| crystal | space group | system | theory | remark | isotropic part of the surface stress tensor (positive for tension) [N/m] |
|---|---|---|---|---|---|
| NdPd2Si2 | I4/mmm | (001) surface, ending in half a plane of Nd over Si | DFT (r2SCAN) | - | 0.9 |
| ThCr2Si2-type PuCo2Si2(103) surface | - | Co termination above Si | DFT (r2SCAN) | - | -0.8 |
| GdAl(100) surface | Pbcm | Al termination above Gd | DFT (r2SCAN) | - | 0.6 |
| Sr(BF4)3(10-10) surface | P63/m | a half-occupied layer of F termination above a half-occupied layer of F and B | DFT (r2SCAN) | The work function lies outside the usual range, so it may be wrong | 0.3 |
| Y2Rh3Ge5 | Ibam | (101) surface, ending in Rh over Ge | DFT (r2SCAN) | - | 2.1 |
| Pt2RhSb(101) surface | P4/mmm | a half-occupied layer of PtSb termination above PtRh | DFT (r2SCAN) | - | 4.0 |
| ZnMnSnF6 | P-31c | (10-10) surface, ending in Zn (out of ZnMn) over half a plane of F, half a plane of F, Mn (out of ZnMn) and Sn2F4 | r2SCAN+U | - | -0.1 |
| Cs2GeSe3(001) surface | C2/m | a half-occupied layer of Se termination above CsGe | r2SCAN+rVV10 | - | 0.3 |
| tetragonal YC2(001) surface | I4/mmm | C termination above Y | DFT (r2SCAN) | - | 1.9 |
| C15H16AgN3O3S | P-1 | (010) surface, ending in H (out of 3 H) over H, half a plane of C, C, 2 H, H, C, 2 H (out of 3 H) and C | r2SCAN+rVV10 | - | 0.0 |
| Pb7SnTe8(110) surface | Fm-3m | a half-occupied layer of Pb4Te4 termination above Pb3SnTe4 | r2SCAN+rVV10 | - | 0.1 |
| LaZnSbS(0001) surface | R-3m | Zn termination above Sb | r2SCAN+rVV10 | - | 0.3 |
| Zr6FeAl2(0001) surface | P-62m | a half-occupied layer of Zr3Fe termination above Zr3Al2 | DFT (r2SCAN) | - | 1.3 |
| SrYScTe4(001) surface | P2/m | a half-occupied layer of Sr termination above 2 Te | r2SCAN+rVV10 | - | -0.1 |
| KAsF6(11-20) surface | R-3m | 2 F termination above KAsF2 | DFT (r2SCAN) | - | 0.2 |
| AgSb2F12(101) surface | P-1 | 2 F termination above F | r2SCAN+rVV10 | - | 0.2 |
| stannite Cu2CoSnS4(001) surface | - | a half-occupied layer of Cu termination above 2 S | DFT (r2SCAN) | - | -0.2 |
| delta-Ti3Hg(110) surface | Pm-3m | a half-occupied layer of TiHg termination above 2 Ti | DFT (r2SCAN) | - | 0.6 |
| Cu2GeO3 | Cc | (010) surface, ending in O over Cu | DFT (r2SCAN) | - | 0.3 |
| DyOs2(10-10) surface | P63/mmc | Dy2Os termination above 2 Os | DFT (r2SCAN) | - | 3.8 |
| A15 Zr3Sn(100) surface | - | a half-occupied layer of Zr termination above Zr2Sn | DFT (r2SCAN) | - | 1.6 |
| MnTiO4(10-1) surface | P21/c | 2 O termination above MnTi | r2SCAN+U | - | 0.7 |
| Sr2SiTe2S2(10-1) surface | P21/m | Sr termination above Te | r2SCAN+rVV10 | - | 0.2 |
| shandite-type Rh3Sn2S2(0001) surface | - | a half-occupied layer of Sn termination above S | DFT (r2SCAN) | - | 1.6 |